Computed values

With r2SCAN+rVV10, we obtain for the etch step (*Si)2(*SiI)SiI + HCl(g) → (*Si)2SiICl + *SiHI (HCl breaking the Si-Si dimer bond) on silicon (100) surface in the 2×1 reconstruction with one iodine atom at each end of every dimer (1.18 nm² cell) (remark: includes the strain of a crowded layer; its k-points omit Γ, so the gap may be too wide) a slab valence band maximum (VBM) including surface states, relative to vacuum, before reaction of -5.53 eV and a slab LUMO energy vs. vacuum before the reaction step of -4.13 eV.

With r2SCAN+rVV10, we obtain for the reaction N-H* + SiHMe(OEt)2 → N-SiHMe(OEt)* + EtOH (first ligand exchange) on (0001) surface of β-Si3N4 covered with NH2 (6.0 nm⁻²) and NH (6.0 nm⁻²) (1.50 nm² cell) an E_HOMO − E_vac of the slab after the reaction step with any gaseous product removed of -4.26 eV, an E_LUMO of the reacted slab vs. vacuum (any gas-phase product removed) of -0.47 eV and an outward dipole moment change Δμ per cell after the reaction step, relative to the surface before it, excluding any gas-phase product of -0.01 e Å.

Calculations on the reaction In-O-H* + Sn(NMe2)4 → In-O-Sn(NMe2)3* + HNMe2 (next cycle's ligand exchange; following O-H* + InMe3 → O-InMe2* + CH4 and then O-InMe2* + H2O → O-InMe(OH)* + CH4 and then O-InMe(OH)* + H2O → O-In(OH)2* + CH4; the grafted In is bonded to one O and one OH of the surface) on (101) surface of α-cristobalite SiO2 with 4.9 Q³ silanols per nm² (1.63 nm² cell) with r2SCAN+rVV10 (remark: the starting surface has a lower form) yield an E_HOMO − E_vac of the slab after the reaction step with any gaseous product removed of -5.19 eV, an E_LUMO of the reacted slab vs. vacuum (any gas-phase product removed) of -1.93 eV and an outward dipole moment change Δμ per cell after the reaction step, relative to the surface before it, excluding any gas-phase product of 0.73 e Å.

With r2SCAN+rVV10, we obtain for the etch step (*GeH)(*Si)2Si(OH) + HF(g) + HF(g) → (*GeH)(*Si)SiF(OH) + *SiH + HF(g) (HF breaking the Si-Si back bond, with a second HF as the proton's relay) on Si0.5Ge0.5(100) with each Si–Ge dimer capped by OH at Si and H at Ge, alternating sides along the row (at the Si that starts bonded to O at 1.66, Si at 2.35, Si at 2.36 and Ge at 2.47 Å, whose 2.35 Å bond breaks, 1.22 nm² cell) (remark: its k-points omit Γ, so the gap may be too wide; one random arrangement of the alloy) a slab valence band maximum (VBM) including surface states, relative to vacuum, before reaction of -4.73 eV, a slab LUMO energy vs. vacuum before the reaction step of -3.24 eV, an E_HOMO − E_vac of the slab (after the step, any gaseous product desorbed) of -4.94 eV and an E_LUMO − E_vac of the slab (after the step, any gaseous product desorbed) of -3.30 eV.